Simulation summary

Formula & Space group & System & Theory & Remark & Result \\
\hline
MnSeO$_4$ & Pnma & - & r2SCAN+rVV10 & not the ground state; doubtful: it includes the strain energy of another functional's geometry & ΔH$_f$ -1.3 eV/atom \\
B5P3As2 & R3m & +3% biaxial strain in the (0001) plane & PBE0 & - & theoretical bandgap 2.4 eV \\
TaWMo & Fmm2 & +1.6% biaxial strain in the (001) plane & LDA & - & theoretical bandgap 0.0 eV \\
CoNiSi4 & R-3m & - & PET-OMat-S (machine-learned potential) & - & mean atomic volume 13 Å³ per atom \\